Computed values

DFT (PBEsol) predicts that Al$_{3}$Pd$_{4}$La (R$\bar{3}$m, #166) has a frequency of the lowest Γ-point optical mode (negative values denote imaginary frequencies) of 76.31 1/cm.

DFT-LDA gives chalcopyrite TlAgSe$_{2}$ a frequency of the lowest Γ-point optical mode (negative values denote imaginary frequencies) of 28.64 1/cm.

SevenNet-l3i5 (machine-learned potential) predicts that Zn$_{2}$Mg$_{2}$S$_{3}$Te (R3m, #160) (under biaxial strain of -0.75% in the (0001) plane) has a frequency of the lowest Γ-point optical mode (negative values denote imaginary frequencies) of 27.92 1/cm.

PET-MAD-S 1.6 (machine-learned potential) gives In2Ga3BAs6 (Pmm2) a frequency of the lowest Γ-point optical mode (negative values denote imaginary frequencies) of 41.69 1/cm.

DFT (PBEsol) gives MnTaBa$_{2}$O$_{6}$ (Fm$\bar{3}$m, #225) (remark: not the ground state) a frequency of the lowest Γ-point optical mode (negative values denote imaginary frequencies) of 123.1 1/cm.

PET-OMat-S (machine-learned potential) predicts that Al$_{4}$AgSi (R$\bar{3}$m, #166) has a frequency of the lowest Γ-point optical mode (negative values denote imaginary frequencies) of 62.43 1/cm.

DFT (PBEsol) predicts that SnCd$_{2}$Te$_{2}$Se$_{2}$ (P2, #3) (at a pressure of 6 GPa) has a frequency of the lowest Γ-point optical mode (negative values denote imaginary frequencies) of 28.90 1/cm.

MACE-MPA-0 (machine-learned potential) predicts that BaMnGa2Ge (P4/mmm) (+2.4% biaxial strain in the (100) plane, other dimensions held) has a frequency of the lowest Γ-point optical mode (negative values denote imaginary frequencies) of 45.86 1/cm.

MACE-MPA-0 (machine-learned potential) predicts that BaLiSH (P4/nmm, #129) has a frequency of the lowest Γ-point optical mode (negative values denote imaginary frequencies) of -189.3 1/cm.

r2SCAN meta-GGA predicts that Al$_{3}$GaN$_{4}$ (C2/m, #12) (under biaxial strain of -3% in the (001) plane) has a frequency of the lowest Γ-point optical mode (negative values denote imaginary frequencies) of 231.3 1/cm and an average lattice thermal conductivity of the isotopically pure crystal at 300 K of 34.00 W/(m K).

HSE06 hybrid DFT gives WMo$_{3}$N$_{2}$ (Pmm2, #25) (under uniaxial strain of -1% in the [001] direction) a frequency of the lowest Γ-point optical mode (negative values denote imaginary frequencies) of 139.6 1/cm.

PET-OMat-S (machine-learned potential) predicts that PtV$_{4}$ (R$\bar{3}$m, #166) has a frequency of the lowest Γ-point optical mode (negative values denote imaginary frequencies) of 144.1 1/cm.

DFT (PBEsol) predicts that VTa$_{5}$CN$_{2}$ (P3m1, #156) has a frequency of the lowest Γ-point optical mode (negative values denote imaginary frequencies) of 53.92 1/cm, a ρ$_{ph}$(300 K) in the ab plane of 27.95 μΩ cm, a phonon-limited resistivity along the c axis at 300 K of 26.79 μΩ cm, a λ of 0.481 and a mean free path l$_{e}$ of conduction electrons at 300 K of 4.900 nm.

SevenNet-l3i5 (machine-learned potential) predicts that YInO$_{2}$ (R$\bar{3}$m, #166) has a frequency of the lowest Γ-point optical mode (negative values denote imaginary frequencies) of 53.69 1/cm.

r2SCAN+D3(BJ) gives Ta$_{2}$PdS$_{4}$Se$_{2}$ (C2/m, #12) a frequency of the lowest Γ-point optical mode (negative values denote imaginary frequencies) of 65.56 1/cm.

HSE06 hybrid DFT predicts that FeCuS (P4/nmm) has a frequency of the lowest Γ-point optical mode (negative values denote imaginary frequencies) of 64.46 1/cm.

EAM (force field) predicts that Au3Cu (Pm-3m) (+2% biaxial strain in the (110) plane, other dimensions held) has a frequency of the lowest Γ-point optical mode (negative values denote imaginary frequencies) of 61.61 1/cm.

r2SCAN+D3(BJ) predicts that MgK$_{2}$H$_{3}$F (Immm, #71) (under biaxial strain of +1% in the (001) plane) has a frequency of the lowest Γ-point optical mode (negative values denote imaginary frequencies) of 114.7 1/cm, an average electronic part of the relative permittivity of 2.625 and a static refractive index n(0) averaged over directions of 1.620.

r2SCAN meta-GGA gives NaMg₃ZnPAs₂ (Pmm2, #25) a frequency of the lowest Γ-point optical mode (negative values denote imaginary frequencies) of -51.50 1/cm, an average electronic part of the relative permittivity of 7.747 and a static refractive index n(0) averaged over directions of 2.783.

DFT (PBEsol) predicts that Cu$_{3}$Te$_{2}$ (R32, #155) has a frequency of the lowest Γ-point optical mode (negative values denote imaginary frequencies) of 58.32 1/cm.

DFT (PBEsol) predicts that SiGe$_{4}$C (P3m1, #156) (at a pressure of 3 GPa) has a frequency of the lowest Γ-point optical mode (negative values denote imaginary frequencies) of 58.90 1/cm.

HSE06 hybrid DFT predicts that full-Heusler AuBa$_{2}$Sb has a frequency of the lowest Γ-point optical mode (negative values denote imaginary frequencies) of 40.54 1/cm.

PBEsol+D3 gives SnIn$_{2}$ZnO$_{6}$ (R3, #146) a frequency of the lowest Γ-point optical mode (negative values denote imaginary frequencies) of 122.5 1/cm.

DFT (PBEsol) gives LiSr2AgO4 (P4/mmm) (+3% uniaxial strain along [001]) a frequency of the lowest Γ-point optical mode (negative values denote imaginary frequencies) of 86.88 1/cm.